DFT results

| crystal | space group | functional | result |
|---|---|---|---|
| Sc2SnSe4 | C2/m, #12 | r²SCAN+rVV10 | calculated min. direct gap (incl. SOC) 0.91 eV |
| CaYAgS3 | C2/m, #12 | r2SCAN | bulk elastic modulus 66 GPa |
| RbCdAuS2 | Pcca, #54 | r²SCAN+rVV10 | convex hull distance ΔE_hull 3 meV per atom; E_coh 3.26 eV per atom; density 5.73 g cm⁻³; spin-orbit-corrected formation energy per atom -0.825 eV per atom |
| cubic barium bismuthate | Fm-3m, #225 | r2SCAN | per-atom electron population of the occupied Ba(5p) states 5.9; occupied Ba 5p band center relative to the Fermi level -12.83 eV; per-atom electron population of the occupied Bi(6s) states 1.3; occupied Bi 6s band center relative to the Fermi level -9.02 eV; per-atom electron population of the occupied Bi(6p) states 1.2; occupied Bi 6p band center relative to the Fermi level -5.21 eV |
| Ag2InGaSe4 | I-4, #82 | r²SCAN+rVV10 | per-atom electron population of the occupied Ag(4d) states 9.8; occupied Ag 4d band centre relative to the VBM -3.25 eV; per-atom electron population of the occupied In(5s) states 1.0; occupied In 5s band centre relative to the VBM -6.33 eV; per-atom electron population of the occupied In(5p) states 1.6; per-atom electron population of the occupied Ga(4s) states 1.0 |
| Cs2Th(SH)2S2 | P-1, #2 | r²SCAN+rVV10 | nearest-neighbour H–S distance 1.35 Å; nearest-neighbour Th–S distance 2.74 Å; nearest-neighbour Cs–S distance 3.60 Å |
| barium cobalt tantalate (Ba3CoTa2O9) | P-3m1, #164 | r²SCAN+U | Pugh's ratio B/G 1.91; longitudinal wave velocity 5.72 km s⁻¹; sound velocity vT (shear mode) 3.18 km s⁻¹; average elastic wave velocity vm 3.54 km s⁻¹; characteristic Debye temperature Θ 440 K; glass limit of κ_lat 1.2 W/m·K |
| MgNi6Zn5 | Immm | r2SCAN | ε2^inter(0.5 eV) 25; ε2^inter(0.75 eV) 25; ε2^inter(1 eV) 24; ε2^inter(1.25 eV) 23; ε2^inter(1.5 eV) 20; ε2^inter(2 eV) 13 |